Computed values

A neutral vacant O site (Va_O) (site 2 of 2) in Mn3 O6 W1 (R3, No. 146) (40 atoms/cell) was studied in r2SCAN+rVV10, where its computed widest gap near the Fermi level equals 0.837 eV and its computed gap between filled and empty levels equals 0.837 eV.

Within DFT (r2SCAN), the (100) surface plane of Ba2 Hf1 Se4 (I4/mmm, No. 139) (film 5.1 angstroms in thickness) is found to have an electron affinity of 2.87 eV.

Within DFT (PBEsol), neutral antisite Sn on the Ca sublattice (Sn_Ca) in Ca1 Cu1 Sn1 (Pnma, No. 62) (24 atoms/cell) is found to have a density of states within about 0.4 eV of the Fermi level of 0.434 states/eV per atom.

Within MACE-MPA-0 (machine-learned potential), As1 La2 Te1 (P4/mmm, No. 123) is found to have an energy of formation of -1.59 eV per atom.

Within DFT (r2SCAN), PdAs2O6 (P-31m) is found to have a volume of 10.5 Å³ per atom.

The (010) surface plane of As1 S2 Sn6 Te3 (C2/m, No. 12) (film 6.4 angstroms in thickness) was studied in DFT (r2SCAN), where its density of states within about 0.2 eV of the Fermi level equals 0.250 states/eV per atom.

Within MACE-MPA-0 (machine-learned potential), the (110) surface plane of Au5 In4 Ni1 (C2/m, No. 12) (film 11.8 angstroms in thickness) is found to have a surface energy of 0.59 J/m².

Within r2SCAN+rVV10, a neutral vacant Se site (Va_Se) (site 1 of 3) in Ge6 Se3 Sn1 Te4 (Cm, No. 8) (pure-element reservoirs, 42-atom supercell) (remark: doubtful: it includes the strain energy of another functional's geometry) is found to have a defect formation energy of 2.98 eV.

Al1 Au2 Zr1 (P63/mmc, No. 194) was studied in PET-OMat-S (machine-learned potential), where its shear modulus (Hill average) equals 43.86 GPa, its Young's modulus (Hill average) equals 118.5 GPa, its elastic constant C11 equals 183.8 GPa, its elastic constant C12 equals 112.9 GPa, its elastic constant C13 equals 98.74 GPa and its elastic constant C33 equals 205.7 GPa.

SrRuAlO6 (P312) was studied in r2SCAN+D3(BJ), where its largest spin moment on one atom equals 0.614 μB.

The (11-20) surface plane of Pd1 Rh2 Ru1 (R-3m, No. 166) (film 9.4 angstroms in thickness) was studied in DFT (PBEsol), where its work function equals 4.74 eV.

O6 Se2 Te1 (P21/c, No. 14) was studied in mBEEF, where its mean electron mass equals 0.36 electron masses.

Pb at the Nb position (Pb_Nb) (12-fold site) in B2 Nb3 (P4/mbm, No. 127) (Pb doping level: 16.7%) was studied in hybrid DFT (HSE06), where its density of states within about 0.4 eV of the Fermi level equals 0.395 states/eV per atom.

The (101) surface of Na2PdH4 (I4/mmm) (12.3 Å film) was studied in HISS, where its computed smallest direct gap equals 4.257 eV.

Within hybrid DFT (HSE06), Mg substituting for Ca (8-fold site) in Ca2Ir2GaSi (P4mm) (1 in 8) is found to have a substitution energy of 0.51 eV.

ordered Mg0.25Cd0.75Se (P-43m, No. 215) was studied in DFT (PBEsol), where its mean electron mass equals 0.09 electron masses.

The (100) surface of LaNb2Al4 (I4/mmm) (7.0 Å film) was studied in DFT (r2SCAN), where its surface energy equals 1.62 J/m².

The (11-20) surface plane of Ca3 N2 (P-3m1, No. 164) (film 11.5 angstroms in thickness) was studied in DFT (r2SCAN), where its ionization potential equals 2.91 eV.

The (101) surface plane of Co1 In2 (I4/mcm, No. 140) (film 10.5 angstroms in thickness) was studied in DFT (PBEsol) (remark: doubtful), where its density of states within about 0.2 eV of the Fermi level equals 0.693 states/eV per atom.

A neutral native Se interstitial (Se_i) in H3 Li1 O6 Se2 (P1, No. 1) (pure-element reservoirs, 72-atom supercell) was studied in DFT (r2SCAN), where its defect formation energy equals 2.51 eV.

CuAuAg7 (P312) was studied in MS-B86bl, where its volume equals 16.6 Å³ per atom.

The (010) surface plane of In1 Na5 O4 (Pmmn, No. 59) (film 15.2 angstroms in thickness) was studied in DFT (LDA), where its computed smallest direct gap equals 1.464 eV.

Within GAM, Sn substituting for Ga in Zr2GaSb3 (P-4m2) (1 in 4) is found to have a substitution energy of 0.63 eV.

The (11-20) surface plane of ordered Cs1.5Rb0.5KSb (P3m1, No. 156) (film 15.4 angstroms in thickness) was studied in DFT (LDA) (remark: doubtful: it includes the strain energy of another functional's geometry), where its surface energy equals 0.36 J/m².